Simulation summary

CHOH adsorbed on the Al/Cu-terminated (101) surface of θ-CuAl2 by r2SCAN+rVV10//rev-vdW-DF2 (remark: the same calculation in rev-vdW-DF2 missed its lab check) => formation energy (against CH4(g), H2O(g) and H2(g)) 1.89 eV
α-aluminium oxide, C-Y pair (C_Al–Y_Al), charge +2, spin 1/2, about C1 symmetry, nucleus: Al with 6 O at 1.81 to 2.01 Å, 2.01 Å from the atom with the most spin by HSE06 (remark: the isotropic part lacks core polarization) => principal ²⁷Al hyperfine value (smallest in size) -9.86 MHz, principal ²⁷Al hyperfine value (middle in size) -12.0 MHz, principal ²⁷Al hyperfine value (largest in size) -12.5 MHz
a-Si:H (10% H, H12Si108 cell), reaction Si-H + H2S → Si-SH + H2 of one molecule with one Si-H bond, at one 1.49 Å bond picked for a low transition state, with the attacked Si bonded to 1 H and 3 Si, and the leaving H to 1 Si by PBE0-D3(BJ) on r2SCAN+rVV10 geometries (remark: not checked against measurements; a learned potential made the glass; some cells of the glass have a lower form) => energy of the molecule beside the bond before it reacts (relative to the free gas and the empty glass) -0.60 eV
zinc-blende SiGe (space group F-43m), P on Ge's site next to P on Si's site, an ordered alloy, charge +1, C3v symmetry, local vibrational mode: the only one, 2-fold degenerate by HSE06 at r2SCAN's lattice => harmonic wavenumber (64-site cell, one k-point) 448 cm-1
F-terminated Ge(110) (one F per surface Ge atom), etch step (*Ge)GeF3 + *Ge-F → *Ge + *Ge + GeF4(g) (GeF4 leaving, with a neighbour's F; once the site has reacted with 2 F2), 1.36 nm² cell by rev-vdW-DF2//r2SCAN+rVV10 (remark: not checked against measurements; the atom is taken from another neighbour than the equation's) => reaction energy (to the separated products, at the best site found) -0.10 eV
reactant complex (RC) of the protolysis Zr(NH2)2Cl2(g) + NH3(g) → Zr(NH2)3Cl(g) + HCl(g), singlet by ωB97X-D3(BJ) => H-Cl distance (bond that the reaction forms) 3.14 Å, H-Cl Mayer bond order (bond that the reaction forms) 0.00
the reaction Ir(Cp)* → Ir* + (Cp)* on Ir(111) precovered with 3.9 N per nm², 1.03 nm² cell by RPBE//rev-vdW-DF2 (remark: this method puts whole depositions too far uphill) => reaction energy (each species adsorbed separately) 1.81 eV
β-Si3N4(0001) with 6.0 NH2 and 6.0 NH per nm², band of the bend of CH bonded to two C and Ru (mixed with the wag of CH2 bonded to two C; the 3rd highest in wavenumber of 7 such; 2 modes per cell) at the reacting site after the step Ru(chd)(CO)3 → Ru(chd)(CO)2* + CO (chd = 1,3-cyclohexadiene), 1.5 nm² cell by r2SCAN+rVV10 (remark: the product may have lower forms) => share of the named motion in the band 65 %
bare cubic TaN(100), distorted, surface Ta atom (bonded to 5 N, and to O of the adsorbate; 0.4 Å below the adsorbate-free surface's top heavy atom) beside intact adsorbed acetone, coverage 0.65 per nm² by r2SCAN ΔSCF on r2SCAN+rVV10 geometries (remark: its lab check passed, but had no case like this; the thin slab distorts; the surface is metastable, as it has a lower form; the slab is probably too thin, so it may be 0.4 eV off) => core-level Ta 4f7/2 binding-energy shift (relative to the substrate's own line) 0.20 eV, initial-state part of the Ta 4f7/2 shift (relative to the substrate's own line) 0.02 eV, final-state (screening) part of the Ta 4f7/2 shift (relative to the substrate's own line) 0.18 eV
Mo(110) with no preadsorbed species, band of the symmetric C-H stretch of CH3 bonded to N (one mode per cell) at the reacting site after the step NMe2* → MeN=CH2* + H* (earlier: NMe2 is adsorbed alone), 1.1 nm² cell by r2SCAN+rVV10 (remark: the product may have lower forms) => mean length of the stretching bonds 1.096 Å, Cartesian force constant between the bond's two atoms (along the bond) 29.0 eV/Å²
a bilayer of PtSSe (S-Pt-Se from the bottom) on GaS sliding from AbbA BaC to AbbA CbA stacking, sites lettered from the bottom, anions in capitals, strained to a common lattice by optB86b-vdW (remark: not checked against measurements; sensitive to the choice of valence shells) => interlayer binding energy (in AbbA CbA stacking) 21.28 meV/Å², sliding barrier (out of AbbA CbA stacking) 25.22 meV per unit cell, sliding barrier per area (out of AbbA CbA stacking) 2.237 meV/Å², sliding barrier (out of AbbA BaC stacking) 12.18 meV per unit cell, peak interlayer shear stress (out of AbbA CbA stacking) 527 MPa
GaP (gallium(III) phosphide), Sb on the Ga site (Sb_Ga), charge -1, spin 1/2, about C3v symmetry, nucleus: P with 3 Ga at 2.32 to 2.35 Å and 1 Sb at 2.59 Å, 2.59 Å from the atom with the most spin, mean of 3 alike by PBEsol on HSE06 geometries (remark: the isotropic part lacks core polarization; in a test radical the isotropic part was over 25% off the all-electron value) => isotropic ³¹P hyperfine coupling a 4.73 MHz, axial ³¹P hyperfine coupling b (A∥ = a + 2b) 15.8 MHz